## BaGa2B2O7 in Cmcm
r2SCAN results
gap slope with pressure: 51.9 meV/GPa
calculated gap slope with log volume: -4.44 eV
calculated least direct gap slope with log volume: -4.25 eV
hydrostatic bulk modulus: 85.6 GPa

## Ca2AlF8 in C2/m
r2SCAN results
gap slope with pressure: -40.2 meV/GPa
calculated gap slope with log volume: 2.75 eV
calculated least direct gap slope with log volume: 2.75 eV
log moment slope with log volume: 0.02
hydrostatic bulk modulus: 68.3 GPa

## C₉H₈O in No. 14
r2SCAN+rVV10 results
gap slope with pressure: -92.1 meV/GPa
calculated gap slope with log volume: 1.07 eV
calculated least direct gap slope with log volume: 0.75 eV
hydrostatic bulk modulus: 11.6 GPa

## BaBiGaO₄ in No. 11
r2SCAN results
gap slope with pressure: -16.7 meV/GPa
calculated gap slope with log volume: 0.64 eV
calculated least direct gap slope with log volume: 1.10 eV
hydrostatic bulk modulus: 38.3 GPa

## orthorhombic zinc tin nitride in No. 33
r2SCAN results
gap slope with pressure: 16.9 meV/GPa
calculated gap slope with log volume: -2.56 eV
calculated least direct gap slope with log volume: -2.56 eV
hydrostatic bulk modulus: 151 GPa

## Ti₃Pt₄Bi₄ in No. 121
r2SCAN results
gap slope with pressure: 13.8 meV/GPa
calculated gap slope with log volume: -1.60 eV
hydrostatic bulk modulus: 116 GPa

## Sr₅In₂As₆ in No. 55
r2SCAN+rVV10 results
gap slope with pressure: 10.5 meV/GPa
calculated gap slope with log volume: -0.50 eV
calculated least direct gap slope with log volume: -0.47 eV
hydrostatic bulk modulus: 47.8 GPa

## Y₂NiPtO₆ in No. 14
r2SCAN+U results
gap slope with pressure: 3.3 meV/GPa
calculated gap slope with log volume: -0.61 eV
calculated least direct gap slope with log volume: -2.43 eV
log moment slope with log volume: -0.01
hydrostatic bulk modulus: 188 GPa

## BiAu3O6 in C2/m
r2SCAN results
gap slope with pressure: -10.8 meV/GPa
calculated gap slope with log volume: 1.04 eV
calculated least direct gap slope with log volume: 0.72 eV
hydrostatic bulk modulus: 96.1 GPa

## In₂(CN₂)₃ in No. 167
r2SCAN results
gap slope with pressure: 24.1 meV/GPa
calculated gap slope with log volume: -1.65 eV
calculated least direct gap slope with log volume: -1.65 eV
hydrostatic bulk modulus: 68.3 GPa

## C₈H₅N₄NaO₄ in No. 2
r2SCAN+rVV10 results
gap slope with pressure: -17.6 meV/GPa
calculated gap slope with log volume: 0.26 eV
calculated least direct gap slope with log volume: 0.25 eV
hydrostatic bulk modulus: 14.9 GPa

## Cd₃BeSe₄ in No. 215
r2SCAN+rVV10 results
gap slope with pressure: 54.0 meV/GPa
calculated gap slope with log volume: -3.22 eV
calculated least direct gap slope with log volume: -3.22 eV
hydrostatic bulk modulus: 59.6 GPa

## Rb2NaErF6 in Fm-3m
r2SCAN results
remark: 4f levels left out
gap slope with pressure: 124 meV/GPa
calculated gap slope with log volume: -5.21 eV
calculated least direct gap slope with log volume: -5.21 eV
hydrostatic bulk modulus: 42.2 GPa

## Ca₂AuN in No. 160
r2SCAN results
gap slope with pressure: -28.1 meV/GPa
calculated gap slope with log volume: 1.72 eV
calculated least direct gap slope with log volume: 2.20 eV
hydrostatic bulk modulus: 60.9 GPa

## CaY2F8 in C2/m
r2SCAN results
gap slope with pressure: 25.9 meV/GPa
calculated gap slope with log volume: -2.35 eV
calculated least direct gap slope with log volume: -1.71 eV
hydrostatic bulk modulus: 90.7 GPa

## Mn₃WO₆ in No. 148
r2SCAN+U results
gap slope with pressure: -28.9 meV/GPa
calculated gap slope with log volume: 3.94 eV
calculated least direct gap slope with log volume: 3.82 eV
log moment slope with log volume: 0.09
hydrostatic bulk modulus: 136 GPa